{"compound": "reduced-density amorphous InGaZnO4 (ρ = 4.75 g cm⁻³)", "system": "Zn atom (bonded to 4 O; 2.88 Å from the defect) at interstitial H (charge +1; as a hydroxyl; nearest metals Ga at 2.4 Å, Ga at 2.6 Å, Zn at 2.7 Å, Zn at 2.9 Å and In at 3.2 Å)", "method": "r2SCAN meta-GGA", "remark": "not checked against measurements; a learned potential made the glass; without the cell's charged background, about 0.2 eV higher per unit of positive charge; with the core hole its sign may differ", "Zn 1s binding energy shift in the initial-state approximation, relative to the Zn mean in the pristine film [eV]": 0.23, "initial-state contribution to the Zn 1s binding energy shift, referenced to the same atom with no defect present [eV]": 0.46}